Calculated properties

Calculations on CdSiN2 (space group I-42d, tetragonal) (ε_biax = +1.2% in the (001) plane) with HLE17 (remark: doubtful) yield a hole conductivity effective mass (directional harmonic mean) of 1.244 m₀.
Calculations on AgAlZrTe4 (space group I-4, tetragonal) with GGA-PBEsol yield a hole conductivity effective mass (directional harmonic mean) of 0.524 m₀.
With GGA-PBEsol, we obtain for ordered BeS0.2Te0.8 (space group Imm2, orthorhombic) a hole conductivity effective mass (directional harmonic mean) of 0.343 m₀, a Hill-averaged shear modulus GH of 43.95 GPa, a modulus of elasticity (Hill average) of 107.6 GPa, a Poisson's ratio from the Hill-averaged bulk and shear moduli of 0.224 and a polycrystalline longitudinal sound velocity of 5.077 km s⁻¹.
With LDA (VWN), we obtain for GaAlPAs (space group P3m1, trigonal) (ε_biax = +1.5% in the (0001) plane) a hole conductivity effective mass (directional harmonic mean) of 0.174 m₀.
Calculations on RbKAuAs (space group P21/m, monoclinic) with GGA-PBEsol (remark: doubtful) yield a hole conductivity effective mass (directional harmonic mean) of 1.508 m₀.
With r²SCAN+D3(BJ), we obtain for Hf3Br2Cl4 (space group P3m1, trigonal) (ε_biax = -1.5% in the (0001) plane) a hole conductivity effective mass (directional harmonic mean) of 0.559 m₀, a strain energy per atom of 6.268 meV/atom and a mean biaxial stress (tension positive) of -2.903 GPa.
With TASK, we obtain for CsBiSSe (space group R3m, rhombohedral) a hole conductivity effective mass (directional harmonic mean) of 0.945 m₀.
With r2SCAN meta-GGA, we obtain for Sc3GaAl3N7 (space group R3m, rhombohedral) (uniaxially strained by +2% along [1-100], zero transverse strain) a hole conductivity effective mass (directional harmonic mean) of 0.625 m₀, a strain energy per atom of 5.498 meV/atom and a uniaxial tensile stress (negative in compression) of 9.197 GPa.
With GGA-PBEsol, we obtain for Al4ZrGeS10 (space group Amm2, orthorhombic) (ε_biax = -1% in the (100) plane) a hole conductivity effective mass (directional harmonic mean) of 0.531 m₀, a strain energy per atom of 1.833 meV/atom and a mean biaxial stress (tension positive) of -1.348 GPa.
Calculations on Cu2CaGeSe4 (space group I-42m, tetragonal) with r2SCAN meta-GGA yield a hole conductivity effective mass (directional harmonic mean) of 0.758 m₀.
Calculations on Ba2GaTaO6 (space group Fm-3m, cubic) with GGA-PBEsol (remark: doubtful) yield a hole conductivity effective mass (directional harmonic mean) of 1.259 m₀.
Calculations on In2Al3As4Sb (space group Imm2, orthorhombic) (constrained to the Ga2Al3As4Sb lattice) with WC (remark: doubtful) yield a hole conductivity effective mass (directional harmonic mean) of 0.185 m₀.
With TM, we obtain for K3Mg2F7 (space group I4/mmm, tetragonal) a hole conductivity effective mass (directional harmonic mean) of 3.391 m₀.
With DFT-LDA, we obtain for AgScSe2 (space group P3m1) a hole conductivity effective mass (directional harmonic mean) of 0.301 m₀.
With vdW-DF, we obtain for YGaO3 (space group P4mm, tetragonal) (remark: doubtful) a hole conductivity effective mass (directional harmonic mean) of 1.013 m₀.
Calculations on RbNaBi2Ti4O12 (space group Amm2, orthorhombic) with r2SCAN meta-GGA (remark: doubtful) yield a hole conductivity effective mass (directional harmonic mean) of 1.509 m₀.